| crystal | case | theory | remark | result |
|---|---|---|---|---|
| model ruthenium native oxide, disordered RuO2 on Ru(0001), OH density 3.8 per nm² | reaction O-H* + HfCl4 → O-HfCl3* + HCl at a full inhibitor layer of acetylacetone (enol) (bound by Hacac + OH* → C5H7O2* + H2O; 2.5 per nm²), less one molecule per cell,, 1.57 nm² surface unit cell, gas-phase pressure of 10 Pa | transition-state theory on rev-vdW-DF2//r²SCAN+rVV10 | not checked against measurements; an unconfirmed saddle; its electronic state is in doubt; one patch of a glass that a learned potential made; with estimated vibrations | Arrhenius activation energy referenced to the adsorbed state at 250 °C 0.13 eV; lg(k/s⁻¹) for the reaction starting from the adsorbed state, 250 °C 11.9; log10 of the reactive uptake coefficient at 250 °C 0.0 |
| OH-terminated amorphous SiO2 (4.1 OH nm⁻²) | reaction O-H* + Si2Cl6 → O-Si(SiCl3)Cl2* + HCl, 1.45 nm² surface unit cell, gas-phase pressure of 10 Pa | transition-state theory on HSE06-D3(BJ)//r²SCAN+rVV10 | r2SCAN+rVV10 missed its lab check on sticking probabilities; one patch of a glass that a learned potential made; the saddle may be that of another motion; the slab has a lower form | Arrhenius activation energy referenced to the adsorbed state at 250 °C 0.89 eV; lg(k/s⁻¹) for the reaction starting from the adsorbed state, 250 °C 2.8; log10 kr (reverse reaction, kr in s⁻¹) at 250 °C 0.9; log10 of the reactive uptake coefficient at 250 °C -5.9 |
| bare Ru(0001) | reaction Ru(EtCp)(NC4H4) → C11H12NRu* + H* (by C-H scission; Ru(EtCp)(NC4H4) = (ethylcyclopentadienyl)(pyrrolyl)ruthenium) at a full inhibitor layer of (dimethylamino)trimethylsilane (bound by SiMe3(NMe2) → SiC5H14N* + ½ H2; 1.9 per nm²), 1.57 nm² cell, gas at 10 Pa | transition-state theory on optB88-vdW//r²SCAN+rVV10 | not checked against measurements; from a constrained structure, not a true saddle; the inhibitors move aside, over an unknown barrier; the top may be a constrained point on the way into the layer; with estimated vibrations | Arrhenius activation energy referenced to the adsorbed state at 250 °C 0.48 eV; lg(k/s⁻¹) for the reaction starting from the adsorbed state, 250 °C 7.5; log10 kr (reverse reaction, kr in s⁻¹) at 250 °C 7.3; log10 of the reactive uptake coefficient at 250 °C -3.6 |
| W (110), bare | reaction Mo(CO)6 → Mo(CO)5* + CO* at a full inhibitor layer of (dimethylamino)trimethylsilane (bound by SiMe3(NMe2) → SiC5H14N* + ½ H2; 2.0 per nm²), 1.48 nm² surface unit cell, gas-phase pressure of 10 Pa | transition-state theory on optB88-vdW//r²SCAN+rVV10 | not checked against measurements; from a constrained structure, not a true saddle; the inhibitors move aside, over an unknown barrier; the rate leaves out the wait in a deeper state, so may be far too fast; the top may be a constrained point on the way into the layer; with estimated vibrations | Arrhenius activation energy referenced to the adsorbed state at 250 °C 0.18 eV; lg(k/s⁻¹) for the reaction starting from the adsorbed state, 250 °C 8.7; log10 kr (reverse reaction, kr in s⁻¹) at 250 °C -17.9; log10 of the reactive uptake coefficient at 250 °C -3.0 |
| amorphous HfO2 with 6.7 OH per nm² | reaction O-H* + Hf(NMe2)4 → O-Hf(NMe2)3* + HNMe2 (Hf(NMe2)4 = tetrakis(dimethylamido)hafnium) at a full inhibitor layer of methoxytrimethylsilane (bound by SiMe3(OMe) + H* → SiC3H9* + CH4O; 2.5 per nm²), 1.19 nm² cell, gas at 10 Pa | transition-state theory on ωB97M-V//r²SCAN+rVV10 | not checked against measurements; a surface atom is drawn up, over an unknown barrier; one patch of a glass that a learned potential made; the top may be a constrained point on the way into the layer; with estimated vibrations | Arrhenius activation energy referenced to the adsorbed state at 250 °C 1.62 eV; lg(k/s⁻¹) for the reaction starting from the adsorbed state, 250 °C -5.8; log10 kr (reverse reaction, kr in s⁻¹) at 250 °C 4.1; log10 of the reactive uptake coefficient at 250 °C -15.9 |
| OH-terminated amorphous Al2O3 (7.2 OH nm⁻²) | reaction O-H* + GaMe3 → O-GaMe2* + CH4 (GaMe3 = trimethylgallium) at a full inhibitor layer of aniline (bound by aniline + OH* → C6H6N* + H2O; 4.5 per nm²), less one molecule per cell,, 1.11 nm² surface unit cell, gas-phase pressure of 10 Pa | transition-state theory on HSE06-D3(BJ)//r²SCAN+rVV10 | not checked against measurements; a higher saddle may lie on the way; one patch of a glass that a learned potential made; the slab has a lower form; with estimated vibrations | Arrhenius activation energy referenced to the adsorbed state at 250 °C 1.23 eV; lg(k/s⁻¹) for the reaction starting from the adsorbed state, 250 °C -3.2; log10 kr (reverse reaction, kr in s⁻¹) at 250 °C -4.8; log10 of the reactive uptake coefficient at 250 °C -11.7 |
| bare (100) face of TiN | reaction Mo(PhEt)2 → C16H19Mo* + H* (by C-H scission, on the surface's metal atoms; Mo(PhEt)2 = bis(ethylbenzene)molybdenum) at a full inhibitor layer of 3-hexyne (bound by hexyne → C6H9* + ½ H2; 2.8 per nm²), less one molecule per cell,, 1.78 nm² surface unit cell, gas-phase pressure of 10 Pa | transition-state theory on rev-vdW-DF2//r²SCAN+rVV10 | not checked against measurements; an unconfirmed saddle; with estimated vibrations | Arrhenius activation energy referenced to the adsorbed state at 250 °C 1.34 eV; lg(k/s⁻¹) for the reaction starting from the adsorbed state, 250 °C -0.1 |
| bare Cu(111) | reaction SiMe2(nBu)(NMe2) → C8H20NSi* + H* (by C-H scission; SiMe2(nBu)(NMe2) = butyl(dimethylamino)dimethylsilane), 1.48 nm² cell, gas at 10 Pa | transition-state theory on rev-vdW-DF2//r²SCAN+rVV10 | this method missed its lab check on sticking probabilities; a lower path may exist | Arrhenius activation energy referenced to the adsorbed state at 250 °C 1.13 eV; lg(k/s⁻¹) for the reaction starting from the adsorbed state, 250 °C 1.1; log10 kr (reverse reaction, kr in s⁻¹) at 250 °C 6.1; log10 of the reactive uptake coefficient at 250 °C -9.6 |
| β-Si3N4(0001) with 6.0 OH and 6.0 NH per nm², carrying the product of Ru(dmbd)(CO)3 → Ru(dmbd)(CO)2* + CO | reaction Ru(dmbd)(CO)2* + H2 → Ru(dmbd)(CO)2(H2) (which leaves the surface), 1.50 nm² surface unit cell, gas-phase pressure of 10 Pa | transition-state theory on r²SCAN+rVV10 | not checked against measurements; the saddle may be that of another motion; the slab has a lower form | Arrhenius activation energy referenced to the adsorbed state at 250 °C 0.48 eV; log10 of the pre-exponential factor for the reaction from the adsorbed state in s⁻¹ at 250 °C 12.4; lg(k/s⁻¹) for the reaction starting from the adsorbed state, 250 °C 7.9; log10 kr (reverse reaction, kr in s⁻¹) at 250 °C 7.9; log10 of the reactive uptake coefficient at 250 °C -5.1 |